Simulation summary

- HfTiZr2O8 (space group P-42m, No. 111), under uniaxial strain of +3% in the [001] direction: DFT (PBEsol) (remark: doubtful) m_h* (harmonic average over directions) 2.709 m₀
- alpha-cesium tin tribromide: LDA (VWN) m_h* (harmonic average over directions) 0.066 m₀
- B4NP3 (space group Pmm2, No. 25): GFN1-xTB (tight binding) m_h* (harmonic average over directions) 0.305 m₀, shear modulus (VRH average) 151.0 GPa, Young's modulus (Voigt–Reuss–Hill average) 357.6 GPa
- tin tetrafluoride (space group I4/mmm, No. 139), external pressure of 2 GPa: r²SCAN+D3(BJ) (remark: doubtful) m_h* (harmonic average over directions) 3.003 m₀
- MgZn3O4 (space group P3m1, No. 156), under uniaxial strain of +1% in the [0001] direction: DFT (PBEsol) (remark: doubtful: the differences between the cells may be largely numerical noise or rounding) m_h* (harmonic average over directions) 0.617 m₀
- strontium zirconium oxide (space group I4/mcm, No. 140), lattice fixed to that of BaZrO3: DFT (PBEsol) m_h* (harmonic average over directions) 2.062 m₀
- Mg4ZnO5 (space group Immm), on the lattice of Mg4CdO5: DFT (PBE) m_h* (harmonic average over directions) 2.417 m₀
- In2Ga4ScAlS12 (space group P1, No. 1): DFT (PBEsol) (remark: doubtful) m_h* (harmonic average over directions) 0.915 m₀
- BaAl2HfO6 (space group P4/mmm, No. 123), external pressure of 5 GPa: r2SCAN meta-GGA (remark: doubtful) m_h* (harmonic average over directions) 2.115 m₀
- In2AlGaO6 (space group R3), -2% biaxial strain in the (0001) plane: PBE+D3 (remark: doubtful) m_h* (harmonic average over directions) 1.492 m₀
- Ba2HfPbO6 (space group P4/mmm, No. 123), (001) biaxial strain, ε = +0.75%: DFT (PBEsol) (remark: doubtful) m_h* (harmonic average over directions) 0.839 m₀
- alpha-rhombohedral elemental boron, (10-10) biaxial strain, ε = -2.4%: DFT-LDA m_h* (harmonic average over directions) 0.279 m₀ [measured: unstrained B (β-rhombohedral, R-3m): hole mass = 1.8 m_e]